{"compound": "Zr6WN8", "space_group": "Fm-3m", "method": "r2SCAN meta-GGA", "volume [Å³ per atom]": 12}
{"compound": "zinc dinitrate", "space_group": "R-3, no. 148", "method": "r²SCAN+rVV10", "volume [Å³ per atom]": 11}
{"compound": "Li2Be4CN2", "space_group": "P-3m1", "system": "carriers: holes, per-atom: 0.1", "method": "r2SCAN meta-GGA", "superconducting temperature with 0.1 holes per atom in r2SCAN [K]": 2.1, "superconducting temperature by anisotropic theory with 0.1 holes per atom in r2SCAN [K]": 2.2, "electron-phonon coupling λ with 0.1 holes per atom in r2SCAN": 0.38, "logarithmic mean energy of the phonons that couple with 0.1 holes per atom in r2SCAN [meV]": 66.8}
{"compound": "ferric fluoride", "space_group": "P6322, no. 182", "method": "r²SCAN+U", "formation energy [eV per atom]": -2.6, "observed": "FeF3 (R-3c): formation enthalpy -1045 kJ/mol (298 K)"}
{"compound": "nitrosyl hexafluoroarsenate", "space_group": "R3, no. 146", "method": "HSE06 hybrid DFT", "calculated least direct gap [eV]": 5.18}
{"compound": "silver iridium sulfide Ag3Ir5S9", "space_group": "P-31m, no. 162", "method": "HSE06 hybrid DFT", "calculated band gap [eV]": 1.8}
{"compound": "KGa3Al2SnP6(11-20) surface", "space_group": "P3m1, no. 156", "method": "r2SCAN meta-GGA", "work function [eV]": 4.6}
{"compound": "barium lead tantalum oxide Ba2PbTaO6", "space_group": "R-3, no. 148", "system": "(0001) surface plane", "method": "DFT-LDA", "surface energy [J/m²]": 0.5}
{"compound": "CuBe3AlO5", "space_group": "P3m1", "method": "r2SCAN meta-GGA", "volume [Å³ per atom]": 8}
{"compound": "aluminium diboride", "space_group": "P6/mmm, no. 191", "method": "r2SCAN meta-GGA", "formation energy [eV per atom]": -0.1, "observed": "formation enthalpy -16 kcal/mol (298 K)"}
{"compound": "Ti4RuOs3", "space_group": "Im-3m", "system": "spin-orbit: if heavy", "method": "Ziman's formula (on r²SCAN's electron-phonon coupling, with PBEsol's spin-orbit correction)", "rise of the phonon-limited resistivity with temperature at 300 K in r2SCAN, with any correction for spin-orbit coupling [% per K]": 0.402}
{"compound": "MgSnN2", "space_group": "R-3m", "method": "r²SCAN+rVV10", "formation energy [eV per atom]": -0.5}
{"compound": "AgCuSiTe3", "space_group": "Cc", "system": "temperature: 600, bands: hse06, carriers: electrons, doping: 19", "method": "strained cells' levels (r²SCAN, without spin-orbit coupling)", "electrons' deformation potential [eV]": 5.8}
{"compound": "HfWRe2N6", "space_group": "Amm2", "system": "temperature: 300", "method": "Boltzmann equation in the hybrid HSE06", "remark": "k-mesh untested", "mean lattice thermal conductivity at 300 K by the Boltzmann equation in HSE06 [W/(m K)]": 52.65, "lattice thermal conductivity in its worst direction at 300 K by the Boltzmann equation in HSE06 [W/(m K)]": 25.21, "ratio of the best direction's lattice thermal conductivity to the worst's at 300 K by the Boltzmann equation in HSE06": 2.65}
{"compound": "scheelite-type zirconium orthogermanate", "system": "temperature: 300, mass of: Ge, mass: 28.1", "method": "Boltzmann equation in r²SCAN, with Ge's mass set to 28.1", "mean lattice thermal conductivity at 300 K by the Boltzmann equation in r2SCAN, with one element's mass changed [W/(m K)]": 12.72, "lattice thermal conductivity in its best direction at 300 K by the Boltzmann equation in r2SCAN, with one element's mass changed [W/(m K)]": 13.84, "lattice thermal conductivity in its worst direction at 300 K by the Boltzmann equation in r2SCAN, with one element's mass changed [W/(m K)]": 10.48, "ratio of the best direction's lattice thermal conductivity to the worst's at 300 K by the Boltzmann equation in r2SCAN, with one element's mass changed": 1.32, "mean lattice thermal conductivity with one isotope of each element at 300 K by the Boltzmann equation in r2SCAN, with one element's mass changed [W/(m K)]": 12.93, "mean width of the phonons, as a share of their frequency, at 300 K by the Boltzmann equation in r2SCAN, with one element's mass changed [%]": 1.02}
{"compound": "Rb3ScTe3", "space_group": "C2/m", "system": "temperature: 300", "method": "HSE06 hybrid DFT", "lattice thermal conductivity in its best direction at 300 K by the Boltzmann equation in HSE06 [W/(m K)]": 0.39, "mean lattice thermal conductivity with one isotope of each element at 300 K by the Boltzmann equation in HSE06 [W/(m K)]": 0.31, "share of the heat-carrying phonons' scattering that is by four-phonon collisions at 300 K by the Boltzmann equation in HSE06 [%]": 20.1, "free path beyond which half of the heat is carried at 300 K by the Boltzmann equation in HSE06 [nm]": 11.9, "lattice thermal conductivity along a at 300 K by the Boltzmann equation in HSE06 [W/(m K)]": 0.38, "lattice thermal conductivity along b at 300 K by the Boltzmann equation in HSE06 [W/(m K)]": 0.27}